Computed values

HSE06 gives hexagonal niobium diboride (under biaxial strain of -1.6% in the (10-10) plane) a lowest ω$_{opt}$(Γ) (< 0 if imaginary) of 428.0 cm⁻¹.

r²SCAN+rVV10 predicts that WSnS2Se2 [P-3m1] has a lowest ω$_{opt}$(Γ) (< 0 if imaginary) of 25.83 cm⁻¹.

PBEsol predicts that CuGaSe2 [P-4m2] has a lowest ω$_{opt}$(Γ) (< 0 if imaginary) of 63.24 cm⁻¹.

PET-OMat-S (machine-learned potential) predicts that Ru$_3$WNbTa [Pm] has a lowest ω$_{opt}$(Γ) (< 0 if imaginary) of 67.28 cm⁻¹.

PET-OMat-S (machine-learned potential) predicts that MgAuCuSn [F-43m] (on the lattice of MgNiCuSn) has a lowest ω$_{opt}$(Γ) (< 0 if imaginary) of 115.2 cm⁻¹.

r²SCAN predicts that CoBaAsO$_6$ [P312] has a lowest ω$_{opt}$(Γ) (< 0 if imaginary) of 93.64 cm⁻¹.

PET-MAD-S 1.6 (machine-learned potential) predicts that SnCuLa [P6$_3$mc] (remark: doubtful: it relaxed to a cell whose proportions differ from the given one's by over 8%) has a lowest ω$_{opt}$(Γ) (< 0 if imaginary) of 31.35 cm⁻¹.

r²SCAN gives Sn$_2$AlCuO$_6$ [R3] (at p = 4 GPa) a lowest ω$_{opt}$(Γ) (< 0 if imaginary) of 100.3 cm⁻¹.

optB88-vdW gives LiK$_2$P [R3m] (remark: doubtful: it relaxed to a cell whose proportions differ from the given one's by over 8%) a lowest ω$_{opt}$(Γ) (< 0 if imaginary) of 123.2 cm⁻¹.

r²SCAN gives LiMgLaPd2 [I-4m2] (+1.6% uniaxial strain along [100]) a lowest ω$_{opt}$(Γ) (< 0 if imaginary) of 78.97 cm⁻¹.

MEAM (force field) gives MoPt2-type Pt$_2$V [Immm] ((010) biaxial strain, ε$_∥$ = -2.25%, ε$_⊥$ = 0) a lowest ω$_{opt}$(Γ) (< 0 if imaginary) of 112.3 cm⁻¹.

SevenNet-l3i5 (machine-learned potential) predicts that AlRuBa$_2$O$_6$ [Fm-3m] (under +4.5% shear between [110] and [001]) (remark: not the ground state) has a lowest ω$_{opt}$(Γ) (< 0 if imaginary) of 123.9 cm⁻¹.

PET-MAD-S 1.6+D3(BJ) (machine-learned potential) predicts that Li$_2$TiF$_6$ (lithium hexafluorotitanate) [P-31m] has a lowest ω$_{opt}$(Γ) (< 0 if imaginary) of 177.8 cm⁻¹, a direction-averaged lattice contribution to the thermal conductivity at 300 K of 4.320 W/(m·K), a lattice thermal conductivity perpendicular to the c axis at 300 K of 3.721 W/(m·K), a lattice thermal conductivity κ$_L$ along c at 300 K of 5.517 W/(m·K) and a Tr(κ$_L$)/3 at 300 K with zero isotopic mass variance of 4.336 W/(m·K).

LDA predicts that CsRbO [F-43m] has a lowest ω$_{opt}$(Γ) (< 0 if imaginary) of 109.6 cm⁻¹.

SevenNet-l3i5 (machine-learned potential) predicts that CrIr3 [Pm-3m] has a lowest ω$_{opt}$(Γ) (< 0 if imaginary) of 108.7 cm⁻¹.

HSE06+D3(BJ) gives CH$_2$N$_4$ [P1] a lowest ω$_{opt}$(Γ) (< 0 if imaginary) of 125.2 cm⁻¹.